Calculated properties

Formula  Symmetry  Case  measured  Theory  Remark  Result
AsB  F-43m  relaxed (111)[11-2] shear, constant hydrostatic P = 4 GPa, stress and strain measured from the pressurized state  -  HSE06 on r2SCAN geometries  on a coarse k-mesh that may miss the band edges  bandgap at the r2SCAN peak stress 0.00 eV
Ge  Fd-3m  ordered alloy with Sn substituting for 1 of 16 Ge atoms, electrically neutral F-43m cell of Ge15Sn, shear loading along [11-2] on (111), fully relaxed apart from the imposed shear  -  HSE06 on r2SCAN geometries  on a coarse k-mesh that may miss the band edges  band gap at the r2SCAN peak stress (highest occupied to lowest unoccupied level, zero if the solute adds carriers) 0.00 eV
ZrO2  P42/nmc  tetragonal structure, in tension along [110], other stresses relaxed  -  HSE06 on r2SCAN geometries  past the first instability in r2SCAN; on a coarse k-mesh that may miss the band edges  bandgap at the r2SCAN peak stress 0.21 eV
GaSb  F-43m  under equibiaxial tensile strain in the (110) plane, relaxed along the normal  -  r2SCAN  on a k-mesh that may miss the band edges  computed energy gap Eg at biaxial strain ε = 0% 0.38 eV; computed energy gap Eg at biaxial strain ε = 0.8% 0.23 eV; computed energy gap Eg at biaxial strain ε = 2% 0.00 eV; computed energy gap Eg at biaxial strain ε = 4% 0.06 eV; computed energy gap Eg at biaxial strain ε = 6% 0.00 eV; computed energy gap Eg at biaxial strain ε = 8% 0.00 eV
NTa  Fm-3m  freestanding 0.42-nm-diameter nanowire oriented along the [111] direction, 10 atoms per unit cell, composition Ta5N5  undoped NTa (NaCl type, Fm-3m): band gap = 0 eV (a metal, no gap)  PBEsol on rescaled r2SCAN geometries  -  computed band gap 0.47 eV